Computed values

PBE gives a neutral vacancy on the I sublattice in rhombohedral ordered Cs₀.₅Rb₀.₅I (#166) (28-atom cell, chemical potentials of the pure elements) a formation enthalpy of 3.7 eV.
PBE+D3(BJ) predicts that a neutral vacancy on the S sublattice (site 1 of 3) in trigonal TaMoS₃Te (#156) (24-atom cell, chemical potentials of the pure elements) has a formation enthalpy of 3.5 eV.
PBEsol gives a neutral vacancy on the Fe sublattice in rhombohedral AgFeO₂ (#166) (28-atom cell, chemical potentials of the pure elements) a formation enthalpy of 1.8 eV.
PBEsol predicts that a neutral H interstitial in CrSi (P213) (32-atom cell, Cr-rich) has a formation enthalpy of 0.0 eV.
SevenNet-l3i5 (machine-learned potential) gives a neutral vacancy on the Li sublattice in rhombohedral NaLiNb₂O₆ (#146) (40-atom cell, chemical potentials of the pure elements) a formation enthalpy of 4.5 eV.
r2SCAN gives a neutral Hf-on-Ta antisite in HfTa2NbC4 (C2/m) (32-atom cell, from the pure elements) a formation enthalpy of -0.8 eV.
r2SCAN predicts that a neutral vacancy on the Zr sublattice in orthorhombic ZrO₂ (#29) (O-rich environment, 24 atoms per supercell) (remark: doubtful: it includes the strain energy of another functional's geometry) has a formation enthalpy of 5.9 eV.
PBE predicts that neutral interstitial H in rocksalt SrO (#225) (O-rich environment, 32 atoms per supercell) has a formation enthalpy of 2.3 eV.
PBE predicts that a neutral vacancy on the O sublattice (site 6 of 6) in monoclinic Mg₂Ga₃AlO₈ (#8) (28-atom cell, chemical potentials of the pure elements) has a formation enthalpy of 4.5 eV.
PBEsol predicts that a neutral vacancy on the Sn sublattice in orthorhombic SnO₂ (#61) (Sn-rich environment, 48 atoms per supercell) has a formation enthalpy of 12.2 eV.
PBE gives a neutral Si vacancy (site 3 of 5) in GeSi9 (I-4m2) (50-atom cell, Ge-rich) (remark: doubtful: it includes the strain energy of another functional's geometry) a formation enthalpy of 3.0 eV.
PBE+D3(BJ) gives a neutral vacancy on the S sublattice (site 2 of 3) in trigonal ordered AlSe₀.₂₅S₀.₇₅ (#156) (32-atom cell, chemical potentials of the pure elements) a formation enthalpy of 3.8 eV.
SevenNet-0 (machine-learned potential) predicts that a neutral vacancy on the Ga sublattice (site 3 of 6) in monoclinic Ga₆P₅As (#8) (36-atom cell, chemical potentials of the pure elements) has a formation enthalpy of 1.6 eV.
revTPSS gives a neutral vacancy on the Mo sublattice (next to 6 S) in trigonal ordered MoS₁.₅Se₀.₅ (#156) (24-atom cell, chemical potentials of the pure elements) (remark: doubtful: it includes the strain energy of another functional's geometry) a formation enthalpy of 6.9 eV.
LDA predicts that a neutral Ag vacancy in rock-salt AgCl (Fm-3m) (32-atom cell, Ag-rich) has a formation enthalpy of 0.1 eV.
PBEsol predicts that a neutral vacancy on the Si sublattice (site 3 of 3) in rhombohedral ordered Si₀.₃Ge₀.₇ (#160) (Si-rich environment, 40 atoms per supercell) (remark: doubtful) has a formation enthalpy of 2.0 eV.
PBE+D3(BJ) predicts that a neutral vacancy on the W sublattice in monoclinic ordered W₀.₅Mo₀.₅Te₂ (#11) (24-atom cell, chemical potentials of the pure elements) has a formation enthalpy of 1.8 eV.
PBE gives neutral Au on the Mg site (next to 3 Au and 9 Mg) in rhombohedral Mg₅Au (#155) (Mg-rich environment, 24 atoms per supercell) a formation enthalpy of 0.1 eV.
LDA predicts that neutral Ga on the S site in trigonal In₃GaSe₃S (#156) (32-atom cell, chemical potentials of the pure elements) (remark: doubtful: it includes the strain energy of another functional's geometry) has a formation enthalpy of 3.1 eV.
SevenNet-0+D3(BJ) (machine-learned potential) gives a neutral O vacancy (3-fold site) in HfSnSi2O8 (I-4m2) (36-atom cell, from the pure elements) a formation enthalpy of 5.6 eV.
MACE-MPA-0 (machine-learned potential) predicts that a neutral vacancy on the Ta sublattice in hexagonal TaMoTe₄ (#187) (24-atom cell, chemical potentials of the pure elements) (remark: doubtful: it includes the strain energy of another functional's geometry) has a formation enthalpy of 1.9 eV.
PBE+D3(BJ) predicts that a neutral S vacancy in Sn2SeS3 (P-3m1) (36-atom cell, from the pure elements) has a formation enthalpy of 1.9 eV.
r2SCAN+D3(BJ)-ATM predicts that neutral Mo on the W site (next to 6 S) in trigonal W₂Mo₂S₇Te (#156) (36-atom cell, chemical potentials of the pure elements) has a formation enthalpy of -0.2 eV.
PBE predicts that neutral Mg on the Zn site (site 5 of 5) in monoclinic MgZn₅O₆ (#8) (24-atom cell, chemical potentials of the pure elements) has a formation enthalpy of -2.5 eV.